Simulation summary

Ni₂Cu₇ intermetallic (space group P-62m, No. 189) by r²SCAN → D(E) averaged from about 0.4 eV below to about 0.4 eV above E_F 0.637 states/eV per atom
Mg2Cd2Se3Te (space group C2), Sb substituting for Se (site 2 of 2), 1 in 12 by LDA (remark: doubtful) → net magnetic moment of the simulation cell (spin only) 0.311 μB, largest atomic spin magnetic moment 0.070 μB
cesium nickel fluoride CsNiF₃ (space group R3m, No. 160), antimony incorporated on the nickel sublattice (site 1 of 2), site fraction 1/6 by AM05 (remark: doubtful: the moment doesn't fit the electron count, so bands are partly filled on this k-mesh) → net magnetic moment of the simulation cell (spin only) 1.999 μB, largest atomic spin magnetic moment 1.629 μB
BaPd2Sb2, (100) film, about 7 Å thick by GGA-PBEsol → electron work function 3.80 eV
scandium telluride Sc₇Te (space group Cmcm, No. 63), iodine incorporated on the tellurium sublattice, site fraction 1/4 by r²SCAN+SOC (remark: doubtful: it includes the strain energy of another functional's geometry) → substitution energy E_sub 1.12 eV
cerium rhodium silicide Ce₄Rh₁₂Si (space group Im-3m, No. 229), neutral rhodium vacancy (9-fold site), 34-atom supercell, referenced to the pure elements by N12 (remark: doubtful: it includes the strain energy of another functional's geometry) → defect formation energy 1.20 eV
ordered Si₀.₅Sn₀.₃₇₅Ge₀.₁₂₅ (space group P-43m, No. 215), gallium incorporated on the silicon sublattice, 25% Ga doping by r²SCAN → D(E) averaged from about 0.4 eV below to about 0.4 eV above E_F 0.315 states/eV per atom
SnMgPAs (space group I2₁2₁2₁, No. 24), gallium incorporated on the tin sublattice, site fraction 1/8 by HSE → calculated largest energy gap near the Fermi level 1.689 eV, calculated ε(lowest unoccupied) − ε(highest occupied) 0.000 eV
Fe₄Ir₇Ni intermetallic (space group P-3m1, No. 164), ruthenium incorporated on the iron sublattice (site 1 of 2), 6.25% Ru doping by r²SCAN (remark: doubtful) → unit-cell edge length a 2.689 Å, lattice parameter c 25.71 Å, average distance from the dopant site to its 12 nearest neighbors 2.668 Å, relative change in volume per atom 0.023 %
Ta₂La₂O₅Se₂ (space group I4/mmm, No. 139) by MACE-MPA-0 (machine-learned potential) → C44 19.57 GPa, ν_VRH 0.288, polycrystalline longitudinal elastic wave velocity v_l 4.187 km/s, transverse elastic wave velocity in the polycrystal 2.283 km/s, θ_D from elastic constants 290.6 K
lanthanum yttrium sulfide LaYS₃ (space group P2₁/m, No. 11), (110) facet, 10.6 Å slab by TASK → electron affinity (EA) 3.61 eV
LaAgPb (space group P63mc), (11-20) surface, 7.3 Å film by LDA → calculated electronic band gap 0.00 eV
Hf3Nb3TiC7 (space group Cm), neutral Hf vacancy (site 3 of 3), 42-atom cell, from the pure elements by r²SCAN+SOC (remark: doubtful: it includes the strain energy of another functional's geometry) → defect formation energy 7.98 eV
Ta2Nb4As3P3 (space group Cm), Si substituting for P (next to 5 Nb and 1 Ta), 1 in 9 by r²SCAN+rVV10+SOC → D(E) averaged from about 0.4 eV below to about 0.4 eV above E_F 0.271 states/eV per atom
iron cobalt palladium phosphide FeCoPd₂P₂ (space group P-4m2, No. 115), lithium incorporated on the palladium sublattice, site fraction 1/8 by HSE → substitution energy E_sub -0.28 eV
silver thallium oxide AgTlO₂ (space group R-3m, No. 166), (11-20) facet, 5.1 Å slab by r²SCAN → VBM depth below vacuum 5.42 eV